According to r²SCAN, a sheet of Sb2Se2Te (two layers, turned 180°, Se over Te) has a calculated energy gap of 0.47 eV.
According to rVV10, an atomically thin sheet of GeBi2SeTe3 (two layers, turned 180°, Se over a deeper Te) has an interlayer binding energy Eb of the two sheets of 0.391 J/m2.
According to r2SCAN+D3(BJ), an atomically thin sheet of IrO2 has a formation energy from the elements of -0.55 eV/atom.
At the HSE level, a sheet of PbHgTe2 (two layers, turned 180°, Te over Te) (remark: doubtful) shows an electron affinity χ of 4.43 eV.
At the GGA-PBEsol level, Mg2SSe (R3m, rhombohedral) shows an electron effective mass of 0.22 mₑ.
At the r2SCAN+D3(BJ) level, an atomically thin sheet of PbI2 shows an a of 4.581 Å, an average nearest-neighbor distance of 3.246 Å and a thickness between the outermost atoms of 3.765 Å.
According to RPBE, KNaH2O2 (Pm) has a formation energy from the elements of -1.28 eV/atom.
At the SCAN level, Y2TaNbO8 (P-1, triclinic) (2 + 2 superlattice) shows a hole effective mass mh* harmonically averaged over directions of 1.797 mₑ.